Calculated properties

Task: estimate the r2SCAN meta-GGA result for monoclinic Co-Pt compound CoPt (Cm).
Answer: g(EF) 0.71 per eV per atom

Q: What does r2SCAN meta-GGA give for Y2OsB6 (Pbam)?
A: The unscreened free-carrier plasma energy ħω_p is 1.59 eV, the minimum unscreened ħω_p over polarizations is 1.20 eV, the energy of the lowest-lying plasmon is 20.24 eV, the solar absorptance at zero transmittance is 56 %, the fraction of daylight transmitted by a 10-nm-thick film is 26 % and the width of the energy range where the principal components of Re ε differ in sign is 0.00 eV.

Q: What does r2SCAN meta-GGA give for PdSnAs2 (C2/m)?
A: The 4d orbital population per Pd atom (occupied states) is 9.2, the centre of gravity of the occupied Pd 4d states with respect to the Fermi energy is -3.50 eV, the 5s orbital population per Sn atom (occupied states) is 1.6, the centre of gravity of the occupied Sn 5s states with respect to the Fermi energy is -6.91 eV, the 5p orbital population per Sn atom (occupied states) is 2.2 and the centre of gravity of the occupied Sn 5p states with respect to the Fermi energy is -3.37 eV.

Q: What does r2SCAN+rVV10 give for monoclinic AgS2IO8 (C2/m)?
A: The 4d orbital population per Ag atom (occupied states) is 9.9, the mean energy of the filled silver 4d states measured from the valence band edge is -1.08 eV, the 3p orbital population per S atom (occupied states) is 1.2, the mean energy of the filled sulfur 3p states measured from the valence band edge is -7.36 eV, the 5p orbital population per I atom (occupied states) is 3.3 and the mean energy of the filled iodine 5p states measured from the valence band edge is -4.09 eV.

Q: What does r2SCAN meta-GGA give for tetragonal W-Ni-Pt compound WNiPt14 (P4/mmm)?
A: The average Bader charge of W is 1.49 e, the average Bader charge of Ni is 0.59 e and the average Bader charge of Pt is -0.15 e.

Q: What does r2SCAN+rVV10 give for ZnGe2F6 (C2/c)?
A: The 2p orbital population per F atom (occupied states) is 5.6 and the mean energy of the filled fluorine 2p states measured from the valence band edge is -4.01 eV.

Q: What does r2SCAN meta-GGA give for hexagonal Hf-Zr-Fe-Sn compound Hf3Zr3FeSn2 (P-62m)?
A: The EFG Vzz (Hf) is -8.76 ×10²¹ V/m², the asymmetry parameter η of the Hf EFG tensor is 0.07, the Hf quadrupolar coupling magnitude is 714 MHz, the highest ν_NQR(Hf) is 153 MHz, the EFG Vzz (Zr) is 6.21 ×10²¹ V/m² and the asymmetry parameter η of the Zr EFG tensor is 0.63.

Task: estimate the r2SCAN+U result for monoclinic CsNiC2O6 (C2/c).
Answer: V/N 13.6 Å3/atom

Task: estimate the r2SCAN meta-GGA result for tetragonal PdCeGeH (P4/nmm).
Answer: EFG Vzz (Pd) 1.05 ×10²¹ V/m², asymmetry parameter η of the Pd EFG tensor 0.19, Pd quadrupolar coupling magnitude 16.8 MHz, highest ν_NQR(Pd) 5.00 MHz, EFG Vzz (Ge) 4.63 ×10²¹ V/m² and asymmetry parameter η of the Ge EFG tensor 0.16

Task: estimate the r2SCAN meta-GGA result for Sr2AgAl7 (P4mm).
Answer: L* 82, redness (a*) 2, b* value -1 and colour coordinate C* (CIELAB) 2

Task: estimate the r2SCAN meta-GGA result for monoclinic ZnCu2B2O6 (P2_1/c).
Answer: bulk modulus 78 GPa

Task: estimate the r2SCAN meta-GGA result for rhombohedral Cu3Li2SbO8 (R-3).
Answer: Cu quadrupolar coupling magnitude 89.4 MHz, highest ν_NQR(Cu) 44.7 MHz, EFG Vzz (Sb) -1.77 ×10²¹ V/m², asymmetry parameter η of the Sb EFG tensor 0.00, Sb quadrupolar coupling magnitude 23.3 MHz and highest ν_NQR(Sb) 6.98 MHz